How well do first-principles methods describe BaPt2Sb2 (C2/m)?

Band gap. Calculations give 0.00 eV with r²SCAN, 0.00 eV with LDA, 0.00 eV with GGA-PBEsol, 0.00 eV with r2SCAN+rVV10, 0.00 eV with HSE, 0.00 eV with vdW-DF2, 0.00 eV with r2SCAN+rVV10+SOC and 0.00 eV with HSE03. Experiment gives 0 eV (monoclinic variant of CaBe2Ge2 type, a metal, no gap).